crystal	symmetry	case	theory	remark	result
monoclinic hafnium oxide	P21/c	fluorine replacing oxygen next to scandium replacing hafnium	hybrid DFT (HSE06)	the host may rearrange around Sc_Hf(+1)	E_b for Fermi level at the host's own trapped hole's level (energy cost of separating the pair) 0.04 eV
baddeleyite (zirconia)	-	lanthanum replacing zirconium next to nitrogen replacing oxygen	DFT (r2SCAN)	the host may rearrange around La_Zr–N_O(+5); La_Zr–N_O(+5) may not be converged	E_b for (La(Zr)–N(O))^{+5} formed from La(Zr)^{0} + N(O)^{+5} (energy cost of separating the pair) 1.19 eV